DFT results

At the PBEsol level, tetragonal copper silver bromide Cu₃AgBr₄ in #111 (under -2% of biaxial strain in the (001) plane (on the ordered crystal's own axes)) shows a theoretical ε(lowest unoccupied) − ε(highest occupied) of 0.076 eV.

According to LDA, the tetragonal Fe-Pt-Hg compound FePt₂Hg (110) surface in #123 (6.1 Å film) has a workfunction of 4.89 eV.

According to vdW-DF-cx, the monoclinic bismuth arsenide (100) surface in #12 (3.6 Å film) has a VBM depth below vacuum of 4.59 eV.

At the PBE level, monoclinic BiSb₃Se₂Te₄ in #8 shows a lattice parameter a of 21.50 Å, a cell length b of 4.276 Å, a lattice constant c of 7.409 Å, a crystal density of 6.125 g/cc, an avg. NN distance rNN of 2.897 Å and a β (conventional cell) of 98.38 deg.

At the RPBE level, a neutral O vacancy in a sheet of H2MnO2 (35-atom cell) (remark: not the ground state) shows a theoretical largest gap near EF of 1.425 eV and a theoretical ε(lowest unoccupied) − ε(highest occupied) of 1.425 eV.

According to r2SCAN, N-site Cl (Cl_N) (next to 5 Hf and 1 Zr) in tetragonal hafnium zirconium nitride Hf₄ZrN₅ in #87 (6.67% Cl) has a lattice parameter a of 7.241 Å, a lattice constant c of 4.572 Å, an average distance from the dopant site to its 6 nearest neighbors of 2.522 Å and a volumetric strain based on volume per atom of 3.341 %.

According to PBEsol, the tetragonal strontium zirconium titanium oxide Sr₂ZrTiO₆ (100) surface in #87 (11.2 Å film) has a CBM depth below vacuum of 3.16 eV.

According to LDA, the orthorhombic Ge₂N₂O (010) surface in #36 (11.6 Å film) has a CBM depth below vacuum of 5.04 eV.